G0W0@ωB97X-D3(BJ)//ωB97X-D3(BJ) gives gaseous SeOBr (name: bromooxoselenium) (remark: not checked against measurements) a binding energy of occupied level 7 (counted from the highest, with levels of like energy grouped) of 13.0 eV, a binding energy of occupied level 8 (counted from the highest, with levels of like energy grouped) of 14.1 eV, a binding energy of occupied level 9 (counted from the highest, with levels of like energy grouped) of 14.5 eV, a binding energy of occupied level 10 (counted from the highest, with levels of like energy grouped) of 14.9 eV, a binding energy of occupied level 11 (counted from the highest, with levels of like energy grouped) of 20.7 eV and a binding energy of occupied level 12 (counted from the highest, with levels of like energy grouped) of 21.5 eV.
G0W0@ωB97X-D3(BJ)//ωB97X-D3(BJ) gives gaseous GeCl(NMe2)2 (name: chlorobis(dimethylamido)germanium) (remark: not checked against measurements) a binding energy of occupied level 7 (counted from the highest, with levels of like energy grouped) of 12.1 eV, a binding energy of occupied level 8 (counted from the highest, with levels of like energy grouped) of 12.3 eV, a binding energy of occupied level 9 (counted from the highest, with levels of like energy grouped) of 12.6 eV, a binding energy of occupied level 10 (counted from the highest, with levels of like energy grouped) of 13.2 eV, a binding energy of occupied level 11 (counted from the highest, with levels of like energy grouped) of 13.4 eV and a binding energy of occupied level 12 (counted from the highest, with levels of like energy grouped) of 14.0 eV.
G0W0@ωB97X-D3(BJ)//ωB97X-D3(BJ) predicts that gaseous SnHEt2 (name: diethylhydridotin) (remark: not checked against measurements) has a binding energy of occupied level 7 (counted from the highest, with levels of like energy grouped) of 13.0 eV, a binding energy of occupied level 8 (counted from the highest, with levels of like energy grouped) of 13.8 eV, a binding energy of occupied level 9 (counted from the highest, with levels of like energy grouped) of 14.1 eV, a binding energy of occupied level 10 (counted from the highest, with levels of like energy grouped) of 14.4 eV, a binding energy of occupied level 11 (counted from the highest, with levels of like energy grouped) of 15.2 eV and a binding energy of occupied level 12 (counted from the highest, with levels of like energy grouped) of 15.5 eV.
G0W0@ωB97X-D3(BJ)//ωB97X-D3(BJ) gives gaseous MoF5(SMe) (name: pentafluoro(methanethiolato)molybdenum) (remark: not checked against measurements) a binding energy of occupied level 7 (counted from the highest, with levels of like energy grouped) of 15.0 eV, a binding energy of occupied level 8 (counted from the highest, with levels of like energy grouped) of 15.1 eV, a binding energy of occupied level 9 (counted from the highest, with levels of like energy grouped) of 15.5 eV, a binding energy of occupied level 10 (counted from the highest, with levels of like energy grouped) of 15.6 eV, a binding energy of occupied level 11 (counted from the highest, with levels of like energy grouped) of 15.8 eV and a binding energy of occupied level 12 (counted from the highest, with levels of like energy grouped) of 16.0 eV.
G0W0@ωB97X-D3(BJ)//ωB97X-D3(BJ) predicts that gaseous MoH2F4 (name: tetrafluorodihydridomolybdenum) (remark: not checked against measurements) has a binding energy of occupied level 7 (counted from the highest, with levels of like energy grouped) of 16.8 eV, a binding energy of occupied level 8 (counted from the highest, with levels of like energy grouped) of 17.0 eV, a binding energy of occupied level 9 (counted from the highest, with levels of like energy grouped) of 17.3 eV, a binding energy of occupied level 10 (counted from the highest, with levels of like energy grouped) of 17.7 eV, a binding energy of occupied level 11 (counted from the highest, with levels of like energy grouped) of 18.2 eV and a binding energy of occupied level 12 (counted from the highest, with levels of like energy grouped) of 36.1 eV.
G0W0@ωB97X-D3(BJ)//ωB97X-D3(BJ) predicts that gaseous Ge(OH)(Me-amd) (name: (N,N'-dimethylacetamidinato)(hydroxo)germanium) has a binding energy of occupied level 7 (counted from the highest, with levels of like energy grouped) of 13.5 eV, a binding energy of occupied level 8 (counted from the highest, with levels of like energy grouped) of 13.9 eV, a binding energy of occupied level 9 (counted from the highest, with levels of like energy grouped) of 14.5 eV, a binding energy of occupied level 10 (counted from the highest, with levels of like energy grouped) of 14.7 eV, a binding energy of occupied level 11 (counted from the highest, with levels of like energy grouped) of 14.8 eV and a binding energy of occupied level 12 (counted from the highest, with levels of like energy grouped) of 15.1 eV.
G0W0@ωB97X-D3(BJ)//ωB97X-D3(BJ) gives gaseous TiCl2(NH3) (name: amminedichlorotitanium) (remark: not checked against measurements) a binding energy of occupied level 7 (counted from the highest, with levels of like energy grouped) of 14.3 eV, a binding energy of occupied level 8 (counted from the highest, with levels of like energy grouped) of 18.9 eV, a binding energy of occupied level 9 (counted from the highest, with levels of like energy grouped) of 23.4 eV and a binding energy of occupied level 10 (counted from the highest, with levels of like energy grouped) of 30.0 eV.
G0W0@ωB97X-D3(BJ)//ωB97X-D3(BJ) gives gaseous MgCp (name: (cyclopentadienyl)magnesium) (remark: not checked against measurements) a binding energy of occupied level 7 (counted from the highest, with levels of like energy grouped) of 17.9 eV, a binding energy of occupied level 8 (counted from the highest, with levels of like energy grouped) of 22.4 eV and a binding energy of occupied level 9 (counted from the highest, with levels of like energy grouped) of 26.9 eV.
G0W0@ωB97X-D3(BJ)//ωB97X-D3(BJ) predicts that gaseous FeF(CO)4 (name: tetracarbonylfluoroiron) (remark: not checked against measurements) has a binding energy of occupied level 7 (counted from the highest, with levels of like energy grouped) of 12.1 eV, a binding energy of occupied level 8 (counted from the highest, with levels of like energy grouped) of 12.1 eV, a binding energy of occupied level 9 (counted from the highest, with levels of like energy grouped) of 12.1 eV, a binding energy of occupied level 10 (counted from the highest, with levels of like energy grouped) of 12.7 eV, a binding energy of occupied level 11 (counted from the highest, with levels of like energy grouped) of 15.3 eV and a binding energy of occupied level 12 (counted from the highest, with levels of like energy grouped) of 15.4 eV.
G0W0@ωB97X-D3(BJ)//ωB97X-D3(BJ) gives gaseous Pt(CO)3(py) (name: tricarbonyl(pyridine)platinum) (remark: not checked against measurements) a binding energy of occupied level 7 (counted from the highest, with levels of like energy grouped) of 13.6 eV, a binding energy of occupied level 8 (counted from the highest, with levels of like energy grouped) of 14.3 eV, a binding energy of occupied level 9 (counted from the highest, with levels of like energy grouped) of 14.8 eV, a binding energy of occupied level 10 (counted from the highest, with levels of like energy grouped) of 15.3 eV, a binding energy of occupied level 11 (counted from the highest, with levels of like energy grouped) of 15.4 eV and a binding energy of occupied level 12 (counted from the highest, with levels of like energy grouped) of 15.4 eV.
G0W0@ωB97X-D3(BJ)//ωB97X-D3(BJ) gives gaseous SnF2I (name: difluoroiodotin) (remark: not checked against measurements) a binding energy of occupied level 7 (counted from the highest, with levels of like energy grouped) of 14.5 eV, a binding energy of occupied level 8 (counted from the highest, with levels of like energy grouped) of 14.9 eV, a binding energy of occupied level 9 (counted from the highest, with levels of like energy grouped) of 15.1 eV, a binding energy of occupied level 10 (counted from the highest, with levels of like energy grouped) of 15.5 eV, a binding energy of occupied level 11 (counted from the highest, with levels of like energy grouped) of 17.2 eV and a binding energy of occupied level 12 (counted from the highest, with levels of like energy grouped) of 17.7 eV.
G0W0@ωB97X-D3(BJ)//ωB97X-D3(BJ) gives gaseous Mo(NtBu)Me2 (name: (tert-butylimido)dimethylmolybdenum) (remark: not checked against measurements) a binding energy of occupied level 7 (counted from the highest, with levels of like energy grouped) of 10.4 eV, a binding energy of occupied level 8 (counted from the highest, with levels of like energy grouped) of 10.6 eV, a binding energy of occupied level 9 (counted from the highest, with levels of like energy grouped) of 12.4 eV, a binding energy of occupied level 10 (counted from the highest, with levels of like energy grouped) of 12.6 eV, a binding energy of occupied level 11 (counted from the highest, with levels of like energy grouped) of 13.3 eV and a binding energy of occupied level 12 (counted from the highest, with levels of like energy grouped) of 13.4 eV.
G0W0@ωB97X-D3(BJ)//ωB97X-D3(BJ) predicts that gaseous B(OiPr) (name: isopropoxoboron) has a binding energy of occupied level 7 (counted from the highest, with levels of like energy grouped) of 15.3 eV, a binding energy of occupied level 8 (counted from the highest, with levels of like energy grouped) of 16.1 eV, a binding energy of occupied level 9 (counted from the highest, with levels of like energy grouped) of 17.1 eV and a binding energy of occupied level 10 (counted from the highest, with levels of like energy grouped) of 18.1 eV.
G0W0@ωB97X-D3(BJ)//ωB97X-D3(BJ) gives gaseous SiMe2Br2 (name: dibromodimethylsilane) a binding energy of occupied level 7 (counted from the highest, with levels of like energy grouped) of 14.7 eV, a binding energy of occupied level 8 (counted from the highest, with levels of like energy grouped) of 15.2 eV and a binding energy of occupied level 9 (counted from the highest, with levels of like energy grouped) of 16.6 eV.
G0W0@ωB97X-D3(BJ)//ωB97X-D3(BJ) gives gaseous CF3CH2I (name: 1,1,1-trifluoro-2-iodoethane) a binding energy of occupied level 7 (counted from the highest, with levels of like energy grouped) of 16.5 eV, a binding energy of occupied level 8 (counted from the highest, with levels of like energy grouped) of 17.1 eV, a binding energy of occupied level 9 (counted from the highest, with levels of like energy grouped) of 17.1 eV and a binding energy of occupied level 10 (counted from the highest, with levels of like energy grouped) of 19.0 eV.
G0W0@ωB97X-D3(BJ)//ωB97X-D3(BJ) predicts that gaseous B(CH2SiMe3)Cl2 (name: dichloro(trimethylsilylmethyl)borane) has a binding energy of occupied level 7 (counted from the highest, with levels of like energy grouped) of 13.9 eV, a binding energy of occupied level 8 (counted from the highest, with levels of like energy grouped) of 14.4 eV, a binding energy of occupied level 9 (counted from the highest, with levels of like energy grouped) of 14.7 eV, a binding energy of occupied level 10 (counted from the highest, with levels of like energy grouped) of 15.5 eV, a binding energy of occupied level 11 (counted from the highest, with levels of like energy grouped) of 15.9 eV and a binding energy of occupied level 12 (counted from the highest, with levels of like energy grouped) of 16.8 eV.
G0W0@ωB97X-D3(BJ)//ωB97X-D3(BJ) gives gaseous Nb(NtBu)Cl2 (name: (tert-butylimido)dichloroniobium) (remark: not checked against measurements) a binding energy of occupied level 7 (counted from the highest, with levels of like energy grouped) of 13.0 eV, a binding energy of occupied level 8 (counted from the highest, with levels of like energy grouped) of 13.0 eV, a binding energy of occupied level 9 (counted from the highest, with levels of like energy grouped) of 13.3 eV, a binding energy of occupied level 10 (counted from the highest, with levels of like energy grouped) of 13.3 eV, a binding energy of occupied level 11 (counted from the highest, with levels of like energy grouped) of 14.2 eV and a binding energy of occupied level 12 (counted from the highest, with levels of like energy grouped) of 15.6 eV.
G0W0@ωB97X-D3(BJ)//ωB97X-D3(BJ) predicts that gaseous ReF6 (name: rhenium hexafluoride) (remark: not checked against measurements) has a binding energy of occupied level 7 (counted from the highest, with levels of like energy grouped) of 18.7 eV, a binding energy of occupied level 8 (counted from the highest, with levels of like energy grouped) of 18.7 eV, a binding energy of occupied level 9 (counted from the highest, with levels of like energy grouped) of 19.1 eV, a binding energy of occupied level 10 (counted from the highest, with levels of like energy grouped) of 19.8 eV, a binding energy of occupied level 11 (counted from the highest, with levels of like energy grouped) of 20.1 eV and a binding energy of occupied level 12 (counted from the highest, with levels of like energy grouped) of 37.4 eV.
G0W0@ωB97X-D3(BJ)//ωB97X-D3(BJ) predicts that gaseous CrO2(OH)(OiPr) (name: hydroxo(isopropoxo)dioxochromium) (remark: not checked against measurements) has a binding energy of occupied level 7 (counted from the highest, with levels of like energy grouped) of 13.4 eV, a binding energy of occupied level 8 (counted from the highest, with levels of like energy grouped) of 13.7 eV, a binding energy of occupied level 9 (counted from the highest, with levels of like energy grouped) of 14.0 eV, a binding energy of occupied level 10 (counted from the highest, with levels of like energy grouped) of 14.1 eV, a binding energy of occupied level 11 (counted from the highest, with levels of like energy grouped) of 14.5 eV and a binding energy of occupied level 12 (counted from the highest, with levels of like energy grouped) of 14.7 eV.